a search for surface states (r2SCAN) gives cadmium germanium diphosphide chalcopyrite (face: (1 1 0)) a calculated part of the energy gap E_g taken up by surface states of 0.31 eV, a calculated extent of occupied surface states into the band gap of 0.00 eV and a calculated extension of empty surface states into the gap from the conduction band edge of 0.31 eV.
a search for surface states (r2SCAN) predicts that rock-salt baria (face: (1 0 0), atoms: as cut) has a calculated part of the energy gap E_g taken up by surface states of 0.27 eV, a calculated extent of occupied surface states into the band gap of 0.27 eV and a calculated extension of empty surface states into the gap from the conduction band edge of 0.00 eV.
a search for surface states (r2SCAN) predicts that GaAlAsP (space group I2_12_12_1) (remark: may differ on a face or cut of like energy) has a calculated part of the energy gap E_g taken up by surface states of 0.41 eV, a calculated extent of occupied surface states into the band gap of 0.00 eV and a calculated extension of empty surface states into the gap from the conduction band edge of 0.41 eV.
a search for surface states (r2SCAN) gives Ag3ZnF6 (space group P2_1/c) (face: (0 1 0), atoms: as cut) a calculated part of the energy gap E_g taken up by surface states of 0.21 eV, a calculated extent of occupied surface states into the band gap of 0.11 eV and a calculated extension of empty surface states into the gap from the conduction band edge of 0.10 eV.
a search for surface states (r2SCAN+rVV10) predicts that Ag4CdGe2S7 (space group Cc) (face: (0 1 0), atoms: as cut) has a calculated part of the energy gap E_g taken up by surface states of 0.17 eV, a calculated extent of occupied surface states into the band gap of 0.02 eV and a calculated extension of empty surface states into the gap from the conduction band edge of 0.15 eV.
a search for surface states (r2SCAN+rVV10) predicts that AgZn2AlS4 (space group I-42m) (face: (1 1 0)) has a calculated part of the energy gap E_g taken up by surface states of 0.07 eV, a calculated extent of occupied surface states into the band gap of 0.07 eV and a calculated extension of empty surface states into the gap from the conduction band edge of 0.00 eV.
a search for surface states (r2SCAN) predicts that Ba2Sc2O5 (space group Ima2) has a calculated part of the energy gap E_g taken up by surface states of 0.82 eV, a calculated extent of occupied surface states into the band gap of 0.00 eV and a calculated extension of empty surface states into the gap from the conduction band edge of 0.82 eV.
a search for surface states (r2SCAN) gives YInO3 (space group P63cm) (face: (1 1 0), atoms: as cut) a calculated part of the energy gap E_g taken up by surface states of 0.94 eV, a calculated extent of occupied surface states into the band gap of 0.54 eV and a calculated extension of empty surface states into the gap from the conduction band edge of 0.40 eV.
a search for surface states (r2SCAN) predicts that Ca2CdP2 (space group Cmc21) (face: (1 3 0), atoms: as cut) has a calculated part of the energy gap E_g taken up by surface states of 0.56 eV, a calculated extent of occupied surface states into the band gap of 0.00 eV and a calculated extension of empty surface states into the gap from the conduction band edge of 0.56 eV.
a search for surface states (r2SCAN) predicts that CaTaO2N (space group Pmc21) (face: (1 0 0)) (remark: may differ on a face or cut of like energy) has a calculated part of the energy gap E_g taken up by surface states of 0.93 eV, a calculated extent of occupied surface states into the band gap of 0.93 eV and a calculated extension of empty surface states into the gap from the conduction band edge of 0.00 eV.
a search for surface states (r2SCAN) predicts that Ba8Ti3Nb4O24 (space group P-3m1) (remark: the crystal distorts in a learned potential) has a calculated part of the energy gap E_g taken up by surface states of 0.02 eV, a calculated extent of occupied surface states into the band gap of 0.02 eV and a calculated extension of empty surface states into the gap from the conduction band edge of 0.00 eV.
a search for surface states (r2SCAN) predicts that half-Heusler NbRuSb (space group F-43m) (face: (1 1 0)) has a calculated part of the energy gap E_g taken up by surface states of 0.43 eV, a calculated extent of occupied surface states into the band gap of 0.11 eV and a calculated extension of empty surface states into the gap from the conduction band edge of 0.32 eV.
a search for surface states (r2SCAN) predicts that HfTe4 (space group P21/m) (remark: a narrow gap among heavy atoms, without spin-orbit coupling) has a calculated part of the energy gap E_g taken up by surface states of 0.12 eV, a calculated extent of occupied surface states into the band gap of 0.12 eV and a calculated extension of empty surface states into the gap from the conduction band edge of 0.00 eV.
a search for surface states (r2SCAN) gives olivine-type dicalcium germanate (face: (1 0 0), atoms: as cut) a calculated part of the energy gap E_g taken up by surface states of 1.55 eV, a calculated extent of occupied surface states into the band gap of 0.28 eV and a calculated extension of empty surface states into the gap from the conduction band edge of 1.27 eV.
a search for surface states (r2SCAN+rVV10) predicts that Ag2MgSiS4 (space group Pc) (remark: may differ on a face or cut of like energy) has a calculated part of the energy gap E_g taken up by surface states of 0.21 eV, a calculated extent of occupied surface states into the band gap of 0.21 eV and a calculated extension of empty surface states into the gap from the conduction band edge of 0.00 eV.
a search for surface states (r2SCAN) predicts that ilmenite-type zinc tin trioxide (space group R-3) (face: (0 1 2)) has a calculated part of the energy gap E_g taken up by surface states of 0.33 eV, a calculated extent of occupied surface states into the band gap of 0.31 eV and a calculated extension of empty surface states into the gap from the conduction band edge of 0.02 eV.
a search for surface states (r2SCAN+rVV10) gives Ag2ZnGeTeS3 (space group Cm) (face: (2 0 -1)) (remark: may differ on a face or cut of like energy; a narrow gap among heavy atoms, without spin-orbit coupling) a calculated part of the energy gap E_g taken up by surface states of 0.47 eV.
a search for surface states (r2SCAN) predicts that RuGa2 (space group Fddd) (remark: may differ on a face or cut of like energy) has a calculated part of the energy gap E_g taken up by surface states of 0.27 eV.
a search for surface states (r2SCAN) predicts that AgCd2InS4 (space group Pmn21) has a calculated part of the energy gap E_g taken up by surface states of 0.07 eV, a calculated extent of occupied surface states into the band gap of 0.07 eV and a calculated extension of empty surface states into the gap from the conduction band edge of 0.00 eV.
a search for surface states (r2SCAN+rVV10) gives AgAl3As2Te2 (space group Cmm2) (remark: may differ on a face or cut of like energy) a calculated part of the energy gap E_g taken up by surface states of 0.00 eV, a calculated extent of occupied surface states into the band gap of 0.00 eV and a calculated extension of empty surface states into the gap from the conduction band edge of 0.00 eV.
a search for surface states (r2SCAN) predicts that InOF (space group Pmn21) has a calculated part of the energy gap E_g taken up by surface states of 0.01 eV, a calculated extent of occupied surface states into the band gap of 0.01 eV and a calculated extension of empty surface states into the gap from the conduction band edge of 0.00 eV.
a search for surface states (r2SCAN) gives Ag2HgSnSe2S2 (space group Pc) (remark: a narrow gap among heavy atoms, without spin-orbit coupling) a calculated part of the energy gap E_g taken up by surface states of 0.00 eV, a calculated extent of occupied surface states into the band gap of 0.00 eV and a calculated extension of empty surface states into the gap from the conduction band edge of 0.00 eV.